DFT results

* reaction Ti(CH3CH(CH3)O)2N* + H* → Ti(CH3CH(CH3)O)N* + CH3CH(CH3)OH* on N/Ti-terminated TiN(100): rev-vdW-DF2 (remark: the saddle is only one stage's, and another may be higher; DFT didn't follow the whole path) d_TS(Ti-O), breaking bond 3.66 Å, oxygen-hydrogen distance in the activated complex (bond being formed) 0.99 Å, rigid-slab imaginary frequency at the first-order saddle point, given as a positive number 39 cm⁻¹, q_Bader(ads) at the TS -0.61 e, zero-point energy correction to the forward activation energy 0.14 eV